Computed values

DFT (r2SCAN) run on K3ErSi2O7 [P63/mcm, hexagonal] finished: density-of-states mass of conduction electrons = 0.57 m_0, effective density of states in the conduction band at 300 K = 1.1e+19 per cm³, energy difference between the first and second conduction bands = 0.55 eV, effective hole mass = 2.1 m_0, hole density-of-states effective mass = 2.5 m_0, effective DOS N_v (T = 300 K) = 9.7e+19 per cm³
r2SCAN+rVV10 run on BaTeS3 [Pnma, orthorhombic] finished: density-of-states mass of conduction electrons = 2.4 m_0, effective density of states in the conduction band at 300 K = 9.2e+19 per cm³, energy difference between the first and second conduction bands = 0.00 eV, effective hole mass = 1.2 m_0, hole density-of-states effective mass = 2.8 m_0, effective DOS N_v (T = 300 K) = 1.2e+20 per cm³
r2SCAN+U run on KCeCoF6 [P-31c] finished: density-of-states mass of conduction electrons = 35 m_0, effective density of states in the conduction band at 300 K = 5.1e+21 per cm³, energy difference from the first conduction band to the next with the same spin = 0.00 eV, ΔE from CBM to opposite-spin CBM = 0.12 eV, hole density-of-states effective mass = 37 m_0, effective DOS N_v (T = 300 K) = 5.6e+21 per cm³
r2SCAN+rVV10 run on Cs3Te2S [P-62m, hexagonal] finished: density-of-states mass of conduction electrons = 0.96 m_0, effective density of states in the conduction band at 300 K = 2.3e+19 per cm³, energy difference between the first and second conduction bands = 0.07 eV, effective hole mass = 2.2 m_0, hole density-of-states effective mass = 6.3 m_0, effective DOS N_v (T = 300 K) = 4e+20 per cm³